DFT results

Compound; Symmetry; System; Functional; Remark; Result
RuSi; Pm-3m; S trapped at a vacancy of Si, S next to 8 Ru and 5 Si; RPBE on rescaled r2SCAN geometries; "not checked against measurements; the small cell strains the interstitial, raising its energy"; "binding energy of interstitial sulfur to the vacancy excluding ZPE (positive for attraction) 4.23 eV; S–vacancy binding energy (relative to interstitial S, positive for attraction, with r2SCAN ZPE correction) 4.26 eV"
AlCo; No. 221; S bound to the Al vacancy, sulfur with 8 Co and 6 Al in its coordination shell; DFT-r2SCAN; "not checked against measurements; run without spin, though r2SCAN would give the crystal moments; the small cell strains the interstitial, raising its energy"; "binding energy of interstitial sulfur to the vacancy excluding ZPE (positive for attraction) 5.90 eV; Eb of interstitial S to the vacancy (with ZPE, Eb > 0 for attraction) 5.94 eV"